First-principles data

formula  symmetry  system  functional  remark  formation energy [eV]
Sc2ZrNiCu2Al3  Amm2  neutral Sc-on-Cu antisite, 36-atom cell, from the pure elements  MACE-MPA-0 (machine-learned potential)  -  2.0
InGa<sub>6</sub>Sb<sub>7</sub>  P1  neutral Sb vacancy (V<sub>Sb</sub>) (site 4 of 4), 28-atom supercell, elemental reference states  LDA  doubtful: it includes the strain energy of another functional's geometry  2.8
In<sub>6</sub>PAs<sub>3</sub>Sb<sub>2</sub>  P-4m2  neutral As-on-Sb antisite defect (As<sub>Sb</sub>), 24-atom supercell, elemental reference states  r2SCAN+D3(BJ)-ATM  -  -0.4
GaAl3N3P  Amm2  neutral Al-on-Ga antisite, 64-atom cell, from the pure elements  LDA  doubtful: it includes the strain energy of another functional's geometry  -1.1
Bi<sub>2</sub>Sb<sub>2</sub>S<sub>3</sub>Te<sub>3</sub>  -  neutral Bi-on-Te antisite defect (Bi<sub>Te</sub>) (next to 2 Bi and 1 Sb) in a sheet, 20-atom supercell, elemental reference states  PBEsol  -  1.1
Ta<sub>2</sub>MoS<sub>5</sub>Se  -  neutral Se vacancy (V<sub>Se</sub>) in a sheet, 36-atom supercell, elemental reference states  GAM  doubtful: it includes the strain energy of another functional's geometry  1.1
Ca<sub>2</sub>Au<sub>4</sub>AgGa<sub>3</sub>  P-4m2  neutral Ca vacancy (V<sub>Ca</sub>), 30-atom supercell, elemental reference states  HSE06  doubtful: it includes the strain energy of another functional's geometry  3.1
YHf<sub>2</sub>Zr<sub>3</sub>N<sub>6</sub>  P-1  neutral Zr vacancy (V<sub>Zr</sub>) (site 2 of 2), 36-atom supercell, elemental reference states  PBEsol  -  3.2
Ga<sub>6</sub>AlP<sub>3</sub>As<sub>4</sub>  Cm  neutral P vacancy (V<sub>P</sub>) (site 1 of 3), 42-atom supercell, elemental reference states  r2SCAN  -  3.8
La<sub>4</sub>Pt  I4/m  neutral Pt vacancy (V<sub>Pt</sub>), 25-site supercell, μ_Pt at the Pt-rich limit  PBEsol  -  2.4
Ta<sub>2</sub>W<sub>5</sub>MoN<sub>8</sub>  P1  neutral N vacancy (V<sub>N</sub>) (site 3 of 8), 32-atom supercell, elemental reference states  HSE06  doubtful: it includes the strain energy of another functional's geometry  -0.5
Ba<sub>2</sub>CdTeO<sub>6</sub>  Fm-3m  neutral Cd-on-Ba antisite defect (Cd<sub>Ba</sub>), 30-atom supercell, elemental reference states  r2SCAN+D3(BJ)  doubtful: the cell's symmetry or starting geometry may have kept it from a lower structure  6.4
BaHg2  Imma  neutral Ba vacancy, 24-atom cell, Ba-rich  HSE06  doubtful: it includes the strain energy of another functional's geometry  2.3
La<sub>2</sub>Rh<sub>4</sub>Ge<sub>3</sub>Si  P-4m2  neutral Ge-on-Si antisite defect (Ge<sub>Si</sub>), 40-atom supercell, elemental reference states  r2SCAN+SOC  doubtful: it includes the strain energy of another functional's geometry  0.2
ordered Mg<sub>0.5</sub>Zn<sub>0.5</sub>O  Pmc2<sub>1</sub>  neutral Mg interstitial (Mg<sub>i</sub>), 32-atom supercell, elemental reference states  LDA  doubtful: it includes the strain energy of another functional's geometry  1.2
VPtGa  I4mm  neutral Pt vacancy (Vac<sub>Pt</sub>), 27-atom supercell, elemental reference states  HSE06  doubtful: it includes the strain energy of another functional's geometry  2.2